First-principles data

Formula & Space group & System & Functional & Theoretical energy gap [eV] \\
\hline
ScSeS(110) & P-1, #2 & 11.5 Å thick layer & HISS & 2.60 \\
Ni2CuIn2 & - & (11-20) slab, roughly 8 angstroms thick, using the ordered phase's crystallographic axes, outermost indium atoms replaced by tin & DFT (r2SCAN) & 0.00 \\
CsCrTe2(11-20) & R-3m, #166 & 4.1 Å thick layer & DFT (r2SCAN) & 0.00 \\
K2AgAuZrTe4 & C222, #21 & - & hybrid DFT (HSE06) & 2.02 \\